Computed values

We ran HSE06 hybrid DFT on a Si dangling bond (backed by two Si and one O) with P in place of the Si near the interface of SiO2 on Si(001) (Si side of interface 1, d = 1.3 Å) (remark: one site in one model; not checked against measurements) and found that its passivation reaction energy (negative if exothermic) exchanging atoms with black P and Si (Fermi level at mid-gap of Si) is -0.47 eV.

We ran HSE06 hybrid DFT on a Si dangling bond (backed by three Si, a centre of the Pb family) with P in place of the Si near the interface of Si₄O₅N₂ on (001)-oriented Si (Si side of interface 1, d = 0.9 Å) (remark: one site in one model; not checked against measurements) and found that its passivation reaction energy (negative if exothermic) exchanging atoms with black P and Si (Fermi level at mid-gap of Si) is -1.41 eV.

We ran HSE06 hybrid DFT on a Si dangling bond (backed by two Si and one O) with P in place of the Si near the interface of Al2O3 on Si(001) (depth 0.6 Å in the Si, upper (001) face against Al₂O₃, interface 1) (remark: one site in one model; not checked against measurements) and found that its passivation reaction energy (negative if exothermic) exchanging atoms with black P and Si (Fermi level at mid-gap of Si) is -0.24 eV.

When a Si dangling bond (backed by one Ge, one O and one Si) with P in place of the Si near the interface of HfO2/SiO2 on Si0.5Ge0.5(001) strained to Si (d = 0.6 Å into Si₀.₅Ge₀.₅, measured from interface 1 (SiO₂ on the upper (001) face of Si₀.₅Ge₀.₅)) is calculated with r2SCAN meta-GGA (remark: one site in one model; not checked against measurements), the passivation reaction energy (negative if exothermic) exchanging atoms with black P and Si (Fermi level at mid-gap of Si0.5Ge0.5) is -0.20 eV.